crystal  space group  system  functional  remark  result  expt.
intermetallic MgLa3Al2  P4/mmm, no. 123  (110)-oriented surface, 7.9 Å slab  mBEEF  -  density of states within about 0.2 eV of the Fermi energy 1.044 states/eV per atom  -
tetragonal bismuthyl chloride  -  -  LDA  -  effective mass of electrons 0.36 m0  -
Heusler TaCo2Al  -  substitutional Pd on the Al site, 1 of 8 replaced  r²SCAN+rVV10  -  energy of substitution 2.0 eV  -
strontium tungsten oxide SrW4O12  Im-3m, no. 229  neutral interstitial O, 34-site supercell  r²SCAN  -  density of states within about 0.4 eV of the Fermi energy 0.370 states/eV per atom  -
intermetallic CoAu2Cu3Sn6  P3m1, no. 156  -  HSE12  -  density of states within about 0.4 eV of the Fermi energy 0.322 states/eV per atom  -
RuCo2Ag  P3m1  (11-20) surface, 5.3 Å film  r²SCAN  -  magnetic moment per atom 1.3 Bohr magnetons per atom  -
intermetallic TiNiAl2  P3m1, no. 156  (11-20)-oriented surface, 9.8 Å slab  vdW-DF-cx  doubtful: it includes the strain energy of another functional's geometry  surface energy 1.6 J m⁻²  -
Y2Hf2Ir3  R-3m  (10-11) surface, 11.7 Å film  HISS  -  calculated band-gap energy 0.0 eV  -
nickel arsenide Ni2As  Fm-3m, no. 225  (111)-oriented surface, 15.6 Å slab  BLYP  -  E_vac − EF 4.4 eV  -
GeBi2Te4  R-3m, no. 166  -  r²SCAN  -  calculated max. energy gap near EF 0.836 eV; calculated electronic gap between occupied and empty levels 0.836 eV  band gap 0.19 eV (trigonal)
barium strontium lead oxide BaSr2PbO5  P-42m, no. 111  -  MACE-MPA-0 (machine-learned potential)  -  ΔEf -2.2 eV atom⁻¹  -
hafnium indium sulfide Hf6In2S  Fm-3m, no. 225  substitutional Sn on the In site, 1 of 8 replaced  r²SCAN+SOC  doubtful  energy of substitution 0.0 eV  -
intermetallic BaSr2Zn  P4mm, no. 99  -  PET-OMAD-S (machine-learned potential)  -  softest optical mode frequency at q = 0 (negative if unstable) 49.01 cm-1  -
MgCu2SiSe4  I-42m, no. 121  (100)-oriented surface, 11.3 Å slab  r²SCAN  -  E_vac − E_CBM 4.6 eV  -
intermetallic La8PtAu2  -  (110)-oriented film, ~10 Å thick, indexed on the ordered crystal's axes, outermost La replaced by Lu  PBEsol  -  density of states within about 0.2 eV of the Fermi energy 1.322 states/eV per atom  -
intermetallic SrRhGa3  I4mm, no. 107  -  rev-vdW-DF2  -  calculated band-gap energy 0.0 eV  -
palladium gold telluride Pd8Au2Te  C2/m, no. 12  (110)-oriented surface, 3.9 Å slab  optB88-vdW  -  calculated band-gap energy 0.0 eV  -
SrPtTeO6  P312, no. 149  -  LDA  -  calculated max. energy gap near EF 2.250 eV; calculated electronic gap between occupied and empty levels 2.250 eV  -
TmCo2B2C  I4/mmm, no. 139  -  MS0  -  magnetic moment per atom 0.5 Bohr magnetons per atom  TmCo2B2C (phase not stated): saturation moment per atom 0.75 μB (0.65 K, at 15 T)
cation-ordered rocksalt trilithium niobate  -  substitutional Zn on the Nb site, 1 of 4 replaced  r²SCAN  -  energy of substitution 11.2 eV  -
gallium monosulfide  Pnnm, no. 58  (001)-oriented surface, 10.9 Å slab  HISS  -  E_vac − E_CBM 3.7 eV  -
beryllium zinc telluride BeZnTe2  P3m1, no. 156  (11-20)-oriented surface, 6.2 Å slab  PBEsol+D3(BJ)  -  E_vac − E_CBM 3.9 eV  -
intermetallic Ru3Ga2Al  -  (010)-oriented film, roughly 13 Å in thickness, a {110} face of the cubic parent, outermost gallium substituted with germanium  HISS  -  E_vac − EF 4.7 eV  -
cesium potassium rubidium sulfide Cs3KRb2S6  Imm2, no. 44  -  r²SCAN  -  compression modulus 14 GPa  -